First-principles data

[DFT-HSE06] FeB-type zirconium monosilicide: enthalpy of formation = -1.04 eV per atom [measured: formation enthalpy = -35.3 kcal/mol (B27, 298 K)]
[DFT-r2SCAN] YAg [Pm-3m, No. 221]: atomisation energy per atom = 3.83 eV per atom
[rVV10] ZrIr [Pm-3m]: spin moment at the Ir site = 0.00 μ_B
[r2SCAN-L] zinc-blende gallium arsenide [F-43m, No. 216]: enthalpy of formation = -0.41 eV per atom [measured: formation enthalpy = -0.369 eV/atom (298 K)]